Simulation summary

formula  case  theory  remark  result
c-CeO₂(100) (fluorite, Fm-3m, free-standing slab, 6 cation layers)  with 1 HF taken up on each face per 29 Å² cell  r²SCAN+rVV10  not checked against measurements  effective coordination number in cation layer 1 from the surface, averaged over both faces 6.6; effective coordination number in cation layer 2 from the surface, averaged over both faces 7.8; effective coordination number in cation layer 3 from the surface, averaged over both faces 8.0
tetragonal rutile stannic oxide  Al(Sn)–F(O), charge +1, spin 1/2, about Cs symmetry, nucleus: O with 1 Al at 1.93 Å and 2 Sn at 2.09 to 2.11 Å, 2.66 Å from the atom with the most spin, mean of 2 alike  DD-PBE0 on HSE06 geometries  -  isotropic hyperfine parameter a for ¹⁷O -7.95 MHz; axial component of the ¹⁷O hyperfine tensor, (A∥ − A_iso)/2 -8.74 MHz; ¹⁷O quadrupolar coupling constant C_Q 5.85 MHz; spin-up minus spin-down electron count in the atom's Voronoi cell 0.049 electrons